Simulation summary

crystal  symmetry  functional  calculated band gap [eV]
monoclinic Pd3NiLi4O8  C2/m  r²SCAN+U  0.47
triclinic GdPSe2S2  P-1  r²SCAN+rVV10  2.02
monoclinic P4O8  C2/c  HSE  5.63
trigonal HgMg2Rb3Cl9  P-3m1  r²SCAN+rVV10  2.77
ZnMnSeS  R3m  HSE  2.96
triclinic C13H12Br2N4OZn  P-1  HSE  2.45
monoclinic Au2CuRhBa8  P2/m  r²SCAN  0.00
monoclinic TiCe2Tl2S6  C2/m  HSE  1.61
V4O5F7  P1  HSE  2.65
monoclinic SnRb2SeS2  C2/m  HSE  3.02
Rb3Ca4F12  Im-3  HSE  0.00
Eu2B5O9(OH)·H2O  P1  HSE  3.09
trigonal ordered Rb1.5K1.5Bi  P3m1  HSE  0.34
Tl4OF2  I-42m  HSE  1.56
tetragonal Au2YSb  I4/mmm  r²SCAN  0.00
BaAcTcN4  P21/m  HSE  2.78